{"compound": "Zr2Ni", "space_group": "No. 140", "system": "uniaxially strained by +2.4% along [100], zero transverse strain", "method": "DFT-PBEsol", "DOS near EF (about ±0.2 eV) [states/eV per atom]": 1.069, "ħω_p (directional average) [eV]": 3.249, "⟨ρλ⟩ (orientational average) [10⁻¹⁶ Ω m²]": 12.56, "strain energy [meV/atom]": 5.613, "uniaxial stress (tension positive) [GPa]": 3.993}
{"compound": "gamma-ZrH", "space_group": "P42/mmc", "system": "+0.75% shear strain between [001] and [100]", "method": "DFT-r2SCAN", "DOS near EF (about ±0.2 eV) [states/eV per atom]": 0.437, "Fermi velocity averaged over the Fermi surface [10⁵ m/s]": 3.449, "ħω_p (directional average) [eV]": 3.923, "⟨ρλ⟩ (orientational average) [10⁻¹⁶ Ω m²]": 13.99, "strain energy [meV/atom]": 0.144, "tangential stress [GPa]": 0.480}
{"compound": "HfTiC", "space_group": "No. 160", "method": "DFT-PBEsol", "DOS near EF (about ±0.2 eV) [states/eV per atom]": 0.573, "Fermi velocity averaged over the Fermi surface [10⁵ m/s]": 3.268}
{"compound": "Nb2Si2C3", "space_group": "No. 139", "method": "optB88-vdW", "DOS near EF (about ±0.2 eV) [states/eV per atom]": 0.507}